{"compound": "Si(001)-(2×1)-H surface", "system": "reaction Si3H8(g) + H* → SiH3* + Si2H6(g) (exchange with a surface group; the molecule's Si atom gives one of its own H atoms to the leaving group, and takes the surface's) at a surface Si atom, surface cell area 2.36 nm²", "method": "transition-state theory on ωB97M-V//r2SCAN+rVV10", "remark": "not checked against measurements", "log10(k/s⁻¹) from the adsorbed state at 800 °C": 3.9, "log10(k/s⁻¹) from the adsorbed state at 1000 °C": 5.3}
{"compound": "α-cristobalite SiO2(101) with 4.9 single silanols per nm²", "system": "reaction O-Hf(NEtMe)3* + H2O + H2O → O-Hf(NEtMe)2(OH)* + HNEtMe + H2O (co-reactant's ligand exchange; following O-H* + Hf(NEtMe)4 → O-Hf(NEtMe)3* + HNEtMe; the grafted Hf is bonded to one O and one OH of the surface), 1.63 nm² cell", "method": "transition-state theory on RPBE//r2SCAN+rVV10", "remark": "r2SCAN+rVV10 missed its lab check on barriers; the products lie above the transition state", "log10(k/s⁻¹) from the adsorbed state at 100 °C": 4.8, "log10(k/s⁻¹) from the adsorbed state at 200 °C": 6.1, "log10(k/s⁻¹) from the adsorbed state at 300 °C": 7.0, "log10(k/s⁻¹) from the adsorbed state at 400 °C": 7.6}
{"compound": "otherwise clean 2×2 adatom reconstruction of Si(111)", "system": "reaction Br* + H* → HBr(g) (recombinative desorption) at an adatom and the nearest rest atom (Si-Br and Ge-H), surface cell area 1.54 nm²", "method": "transition-state theory on rev-vdW-DF2//r2SCAN+rVV10", "remark": "r2SCAN+rVV10 missed its lab check on barriers; the products lie above the transition state; the saddle may be that of another motion", "log₁₀ of the first-order rate constant for barrier crossing at 400 °C, in s⁻¹": 1.6, "log₁₀ of the first-order rate constant for barrier crossing at 600 °C, in s⁻¹": 4.3, "log₁₀ of the first-order rate constant for barrier crossing at 800 °C, in s⁻¹": 6.0, "log₁₀ of the first-order rate constant for barrier crossing at 1000 °C, in s⁻¹": 7.2}